## orthorhombic CaMnAgGe₂ in #22
optB88-vdW results
average DOS within approximately ±0.4 eV of the Fermi level: 0.481 states/eV per atom
spin polarisation in the vicinity of the Fermi level: -13.83 %
maximum site-projected spin moment: 3.489 μB

## tetragonal Sc₃CoNi₂ in #123
PBEsol+SOC results
average DOS within approximately ±0.4 eV of the Fermi level: 0.667 states/eV per atom
maximum site-projected spin moment: 0.375 μB
magnitude of the largest atomic orbital magnetic moment: 0.023 μB